When double perovskite TaInCa2O6 is calculated with TASK, the calculated energy difference ΔE_g between the smallest direct and fundamental band gaps in TASK is 0.19 eV. We ran TASK on orthorhombic CZGS and found that its calculated energy difference ΔE_g between the smallest direct and fundamental band gaps in TASK is 0.00 eV. We ran TASK on Ga2MgSiN4 (No. 31) and found that its calculated energy difference ΔE_g between the smallest direct and fundamental band gaps in TASK is 0.08 eV. When tetragonal barium tungstate is calculated with TASK, the calculated energy difference ΔE_g between the smallest direct and fundamental band gaps in TASK is 0.00 eV. We ran TASK on Mo4Y4O11 (No. 55) and found that its calculated energy difference ΔE_g between the smallest direct and fundamental band gaps in TASK is 0.00 eV. We ran TASK on Ag2MgSiTe4 (I-42m) and found that its calculated energy difference ΔE_g between the smallest direct and fundamental band gaps in TASK is 0.00 eV. When Mg3Al2N4 (C2/c) is calculated with TASK, the calculated energy difference ΔE_g between the smallest direct and fundamental band gaps in TASK is 0.00 eV. When GaSiO3 (No. 162) is calculated with TASK, the calculated energy difference ΔE_g between the smallest direct and fundamental band gaps in TASK is 0.00 eV.